Simulation summary

r2SCAN+rVV10 gives Tl2MgHgI6 [R3] a principal EFG component Vzz at the Hg site of 48.0 ×10²¹ V/m² and an asymmetry parameter of the electric field gradient at Hg of 0.00.
r²SCAN gives YCu2PuO2S2 [P4mm] a principal EFG component Vzz at the O site of -1.30 ×10²¹ V/m², an asymmetry parameter of the electric field gradient at O of 0.03, an O NQCC (absolute value) of 0.806 MHz and a highest nuclear quadrupole resonance frequency of oxygen of 0.242 MHz.